| Formula | Space group | System | Theory | Result | experiment |
|---|---|---|---|---|---|
| NH₄Fe₃(SO₄)₂(OH)₆ | C2 | - | r²SCAN+U+rVV10 | magnetic moment 0.0 μB/atom | - |
| AsPO₅ | P2₁2₁2₁ | - | diffusion Monte Carlo on cohesion (with LDA's fixed nodes, against r²SCAN) | correction by diffusion Monte Carlo to the cohesive energy 0.02 eV per atom | - |
| La₂PtSi₃ (20-21) surface | P6/mmm | - | r²SCAN | surface energy 1.1 J/m2 | - |
| RbPrMn₄P₄ | P4/mmm | - | r²SCAN | shear modulus 29 GPa; Young's modulus 72 GPa | - |
| ErNiSi | Pnma | - | r²SCAN | volume 16 Å³/atom | - |
| magnesiochromite (MgCr₂O₄) | - | (100) surface | r²SCAN | surface energy 1.6 J/m2 | - |
| Zr₅CuSn₃ | P6₃/mcm | - | r²SCAN | volume 21 Å³/atom | - |
| Mg₃P₂ | P-3m1 | - | r²SCAN | formation energy -0.8 eV/atom | Mg3P2 (Ia-3): formation enthalpy -464.42 kJ/mol (298 K) |